Calculated properties

Formula, Symmetry, System, Theory, Remark, Result
h-BN, P63/mmc, "N on B's site next to interstitial H, at the measured lattice, charge -2, spin 1/2, about C1 symmetry, nucleus: B with 3 N at 1.43 to 1.44 Å, 2.39 Å from the atom with the most spin", r²SCAN on HSE06 geometries, -, C_Q(¹¹B) 4.10 MHz; spin density integrated over the atom's Voronoi cell 0.023 electrons
"breaking of the Ti-O bond in a cluster model of TiO2, Ti(OH)F2-OTi(OH)3, by HF with H3O⁺ participation in the aqueous phase", -, "with 3 extra waters treated explicitly, 1 mol L⁻¹ preassembled etchant, metal first coordinates the incoming group", ωB97M-V/SMD//B3LYP-D4, "this method missed its lab check; includes the metal's uptake of water; the metal may hold too few waters; forms with a further bridge, which can be much lower, were left out", electronic energy of the product complex relative to the isolated reactants -142.9 kJ/mol
CH3CH2OH* dissociation to CH3CHOH* + H* at the (111) surface of platinum, -, -, r²SCAN+rVV10//rev-vdW-DF2, the same calculation in rev-vdW-DF2 missed its lab check, reaction barrier measured from the adsorbed reactant 0.58 eV; energy of the activated complex relative to the reactant in the gas phase -0.30 eV
uncovered (111) face of rhodium, -, "Cl atom (bonded to P, and to Rh of the surface) of intact adsorbed PCl3, adsorbed at an areal density of 1.01/nm²", RPBE ΔSCF on r²SCAN+rVV10 geometries, "its lab check passed, but had no case like this; at best metastable, as a reacted form is lower", "Cl 2p3/2 BE (vs. E_F, one-point calibration to experiment) 199.11 eV"
"surface reaction SiH2Cl2* → SiH2Cl* + Cl* over PtSi(011), Si-terminated, axes b < a < c, with a preadsorbed Si density of 15.8 per nm²", -, periodic surface cell of 1.58 square nanometres, RPBE//rev-vdW-DF2, "the search may have missed a lower arrangement of the layer; the reactant is unbound in this method, so this means little", reaction barrier measured from the adsorbed reactant 0.70 eV
reaction SiI2N(C(CH3)(NCH(CH3)2))(CH(CH3)2)* → iPr-amd* + SiI2* on Ni/Si-terminated NiSi(010) (axes b < a < c), -, "iPr-amd: N,N'-diisopropylacetamidinate", r²SCAN+rVV10//rev-vdW-DF2, not checked against measurements, "energy change of the surface reaction, each species adsorbed on its own -1.34 eV"
gas-phase abstraction WH2Cp2 + Br → WHCp2 + HBr, -, -, ωB97X-D3(BJ), -, Hirshfeld stockholder charge on the first product's tungsten atom 0.20 e; newly formed Br–H bond distance in product 2 1.42 angstrom; MBO of the newly formed Br–H bond in product 2 0.99; partial atomic charge of bromine in the second product (Hirshfeld method) -0.10 e
amorphous In-Ga oxide (In:Ga = 3:1), -, "In atom (bonded to 6 O; 2.44 Å from the defect) at interstitial H (charge -1; as a hydroxyl; nearest metals In at 2.4 Å, In at 2.6 Å, In at 2.8 Å, In at 2.8 Å and In at 3.5 Å)", r2SCAN, "such values missed their lab check, which had only other elements; a learned potential made the glass; it may ionize in a larger cell; metals trap two of the electrons, and in HSE06 such forms are almost never as stable as charge +1; includes a lasting rearrangement of the glass", nuclear quadrupole interaction constant C_Q(¹¹⁵In) -138 MHz; electric field gradient asymmetry parameter 0.88
the third transition state in the aqueous cleavage of the Y-O bond of YF2(H2O)-OY(OH)2(H2O) (a cluster model of Y2O3) by HF2⁻, -, "3 further explicit waters, etchant at 1 mol/L, a path on which the metal first binds the new group; at this point: Y-O breaks", B3LYP-D4/C-PCM, -, magnitude of the unstable-mode frequency 85 cm-1
"a-InGaZnO4 (low density, 5.53 g/cc)", -, "O atom (neighbours Zn at 1.95 Å (which has 3 O), Zn at 1.95 Å (4 O), In at 2.08 Å (5 O); 3.38 Å from the defect) at an O vacancy (charge 0; the missing O was bonded to 1 In, 1 Ga and 2 Zn; nearest metals In at 1.9 Å, Zn at 2.0 Å, Zn at 2.2 Å, Ga at 2.3 Å and Zn at 3.6 Å)", LAK with a full core hole on r²SCAN geometries, such values missed their lab check; a learned potential made the glass, O K-edge XAS onset shift vs. the same atom in the defect-free structure -1.27 eV; shift of the intensity-weighted mean energy of the O K-edge absorption vs. the same atom with the defect absent -0.03 eV
reconstructed bare m-HfO2 (001) doped with S on O sites (2.8 nm⁻²), -, "recoil ejection of HfS from the surface, outward-normal kick to the whole HfS group incl. shared ligands, 4 Hf-O, 1 Hf-S and 1 S-Hf bonds to the surface, Hf 1.16 Å below the highest atom, 1.06 nm² cell, 0 K", r2SCAN, not checked against measurements, frozen-fragment dissociation energy for loss of neutral HfS 19.49 eV
V_O–2H complex near the Al2O3/GaN(0001) interface, -, "interface 1 between GaN (Ga face, (0001)) and amorphous Al2O3, 2.7 Å into the Al2O3", HISS, one site in one model; includes a wider rearrangement of the stack; a lower structure may be missing; not checked against measurements, "energy change upon passivation, with atoms supplied by or released as H2 molecules and the Fermi energy at the center of the GaN bandgap (negative when exothermic) 1.27 eV"
4H-SiC, -, "substitutional chlorine impurity at the carbon site adjacent to a substitutional boron impurity at the silicon site, 4H polytype, charge +1, spin 1/2, on the hexagonal site of C and the quasi-cubic site of Si, about C1 symmetry, nucleus: Si with 4 C at 1.87 to 1.90 Å, 3.14 Å from the atom with the most spin", PBEsol on HSE06 geometries, -, spin density integrated over the atom's Voronoi cell 0.015 electrons
Co/Si-terminated CoSi(100) with one Si atom 0.6 Å below the surface replaced by Rh, -, -, r²SCAN+rVV10 on rescaled rev-vdW-DF2 geometries, the same calculation in rev-vdW-DF2 missed its lab check on pure metals; the slab may have a lower magnetic state, segregation energy relative to the equivalent site 4.4 Å below the surface (negative if this site is favored) -0.58 eV
carbon dangling bond back-bonded to three silicon atoms near the interface of Al2O3 with the (0001) face of 4H-SiC, -, "0.9 Å into the 4H-SiC from interface 2, the C face, (000-1), of 4H-SiC against Al2O3, total charge 0, reaction: C-H + H′2 → C-H′ + HH′", r²SCAN+rVV10, one path at one site in one model; the same calculation in HSE06 missed its lab check, relative energy of the initial configuration (zero: neutral passivated defect alone + gaseous H2) 0.48 eV; energy of the activated complex (ref. charge-neutral passivated site alone and free H2) 1.95 eV; energy of the final state with respect to the neutral passivated site alone and a free H2 molecule 0.47 eV
reaction SiH3N(CH3)2* → N(CH3)2* + SiH3* on Ru/Si-terminated CsCl-type RuSi(110) precovered with 7.2 Cl per nm², -, periodic surface cell of 0.97 square nanometres, harmonic transition-state theory on optB88-vdW//rev-vdW-DF2, "the same calculation in rev-vdW-DF2 missed its lab check on clean surfaces' barriers; the barrier may be too high, as the path starts above the reactants' lowest state; the layer rearranges into a higher form than its reference, and a lower one may exist; only an estimate, as no saddle converged; may be too fast, as any rise to the separated fragments isn't counted", decadic logarithm of the reactive sticking coefficient at 300 °C in the absence of blocking by the layer -22.6
non-crystalline Al2SiO5, -, "reaction Si-O + H2 → Si-H + H-O of one molecule with one Si-O bond, post-reaction structure for a 1.61 Å scissile bond chosen as representative, where the attacked silicon had 4 O ligands and the leaving oxygen bound 2 Si at 144° to the bond", r²SCAN+rVV10, a learned potential made the glass, internuclear distance r between the attacked silicon and the leaving oxygen 2.77 angstrom; Si–H attack distance (target atom to the attacking atom of the molecule) 1.46 angstrom; r(attacking H···transferred H) 2.24 angstrom; O···H distance (leaving atom to transferred atom) 0.98 angstrom
amorphous Ga-Zn oxide (Ga:Zn = 1:2), -, "O atom (neighbours Zn at 1.88 Å (which has 4 O), Zn at 1.89 Å (4 O), Zn at 1.90 Å (5 O)), defect-free, quenched sample 1, 1 eV broadening, energy scale calibrated to ZnO's measured peak", r²SCAN with half a core hole, such values missed their lab check; a learned potential made the glass, oxygen K-edge photoabsorption onset (defined by σ reaching 0.25 Mb) 531.59 eV; normalized first moment of the O K-edge XAS spectrum over 528–548 eV 538.79 eV; photon energy of the 1st of 2 absorption maxima at the oxygen K edge 536.5 eV; O K-edge XAS peak position (peak 2 of 2) 543.1 eV
hydroxylated m-ZrO2(-111) at a bridging OH coverage of 4.5 nm⁻², -, "C atom (bonded to 3 H and N; one of 8 alike) of intact adsorbed Hf(NMe2)4, adsorbed at an areal density of 0.75/nm²", r²SCAN ΔSCF on r²SCAN+rVV10 geometries, not checked against measurements; a bond of the surface opens, "core-level C 1s binding-energy shift relative to C bonded to 3 H and N in gaseous Hf(NMe2)4, a mean over 8 such atoms -1.07 eV; initial-state term of the C 1s BE shift, ref. C bonded to 3 H and N in gaseous Hf(NMe2)4 (average of 8 such atoms) 0.18 eV; ΔBE_final(C 1s) vs. gas-phase TDMAHf, C with 3 H and N neighbours, mean over 8 such atoms -1.25 eV"
A-La2O3, -, "interstitial oxygen adjacent to interstitial oxygen, -1 charge state, S = 1/2, symmetry close to C1", HSE06, this charge is never the stable one, net unpaired spin on all lanthanum atoms combined -0.01 electrons; net unpaired spin on all oxygen atoms combined 1.01 electrons
"interfacial Ti in the Rh(111)/N-TaN(0001) coincidence interface (N-terminated TaN, WC structure type)", -, "areal solute density 1/1.00 nm⁻², commensurate 16:13 surface cells, θ = 13.9°, ε(TaN) = 1.5%, 1.5%", RPBE, "not checked against measurements; an idealized interface, with no sites tried inside the TaN", "E_seg,min (from a bulk Rh substitutional site, negative if bound) -1.09 eV"
ordered GeSe0.75S0.25, P-1, "interstitial oxygen, ordered phase of the alloy", r²SCAN+rVV10, -, Bader charge on O for defect charge state q = 0 -1.26 e; Bader charge on O for defect charge state q = -2 -1.30 e
"hydroxylated bixbyite In2O3(111), with 3.4 bridging OH per nm²", -, "reaction O-ZnMe* + H2O → O-Zn(OH)* + CH4 (co-reactant's ligand exchange; following O-H* + ZnMe2 → O-ZnMe* + CH4; the grafted Zn is bonded to one O and one OH of the surface), 1.78 nm² cell", r²SCAN+rVV10, -, product-state bond length of the newly formed Zn–O bond 1.89 angstrom
Al(CH3)2Cl* → Al(CH3)2* + Cl* on Rh-precovered Al/Rh-terminated RhAl(110) (15.8 Rh/nm²), -, periodic surface cell of 1.01 square nanometres, rev-vdW-DF2, -, "aluminum-chlorine distance in the activated complex (bond being broken) 2.61 angstrom; magnitude of the TS imaginary frequency with the slab atoms held fixed 81 cm-1; q_ads(TS), net Bader charge 0.60 e; ZPVE correction to the forward barrier height 0.00 eV"
"RuAl (110) surface, bare before adsorption, with 16.0 × 10¹⁴ Cl atoms/cm² adsorbed", -, in-plane supercell area: 1.00 nm2, rev-vdW-DF2//r²SCAN+rVV10, "a rebuilt layer, which a real surface needn't reach; r2SCAN+rVV10 missed its lab check on level shifts; r2SCAN+rVV10's magnetism here may be an artefact", surface work function 6.07 eV; Φ(modified) − Φ(unmodified) 1.14 eV
rutile (TiO2), -, "substitutional nickel impurity at the titanium site, charge +2, spin 1, about Cs symmetry, nucleus: Ti with 6 O at 1.81 to 2.20 Å, 2.2 Å from the atom with the most spin", HSE06, "a lower, rearranged state exists; the ground state is unsure", spin density integrated over the atom's Voronoi cell -0.030 electrons; local s-channel spin population (PAW-sphere projection) -0.002 electrons; p-orbital spin population in the atom's PAW sphere -0.005 electrons; d-projected spin magnetization within the atom's PAW sphere -0.026 electrons
pristine α-quartz SiO2(0001) reconstructed to close the surface with siloxane bridges, -, "reaction Ta(NMe2)5 → Ta(NMe2)4* + NMe2* (dissociative adsorption), computational cell spanning 1.44 nm^2", r²SCAN+rVV10, not checked against measurements; another bond may react more easily; may be largely strain, reaction energy ΔE_r with respect to the isolated reactants 2.75 eV
AuAl2, Fm-3m, "isolated [100] nanowire with a diameter of 0.59 nm, made, 9 atoms/cell, cell formula Al6Au3", r2SCAN, -, "N_broken/N_bulk for bonds no longer than 3.12 Å in the ideal cut 43 %; undercoordinated atom fraction (as cut, before relaxation) 100 %"
the transition state of the gas-phase protolysis WHBr4 + H2 → WH2Br3 + HBr, -, doublet path, ωB97X-V, -, W-Br distance (breaking bond) 2.77 angstrom; Mayer bond order of the breaking W–Br bond 0.55; length of the H-H bond being cleaved 1.12 angstrom; Mayer bond index of the cleaving H–H bond 0.24; W-H distance (forming bond) 1.76 angstrom; MBO(W···H) for the bond being formed 0.64
amorphous ternary oxide containing indium and zinc in a mole ratio of 1 to 1, -, "O atom (bonded to 1 In and 3 Zn; 3.20 Å from the defect) at interstitial H (charge +1; as a hydroxyl; nearest metals Zn at 2.5 Å, Zn at 2.5 Å, Zn at 2.5 Å, In at 2.7 Å and In at 2.8 Å)", r2SCAN, such values missed their lab check; a learned potential made the glass; includes a lasting rearrangement of the glass, ¹⁷O C_Q -1.13 MHz; electric field gradient asymmetry parameter 0.88
SiMe4 adsorbed on bare MgO(100), -, associative (non-dissociative) adsorption at 0.71 nm⁻², ωB97M-V//r²SCAN+rVV10, not checked against measurements, E_ad (negative values indicate attraction to the surface) -0.44 eV
AlAs, F-43m, "O on As's site at the As core of the 90° Shockley partial, Burgers vector 1/6⟨112⟩, line along ⟨110⟩, glide plane (111), core structure: glide set, with the double-period reconstruction, one defect per 16.1 Å of line", r2SCAN, not checked against measurements, "+1/0 charge-state transition energy in the bulk crystal, away from the dislocation, referenced to the bulk valence band edge 1.14 eV; 0/-1 charge-state transition energy in the bulk crystal, away from the dislocation, referenced to the bulk valence band edge 1.29 eV"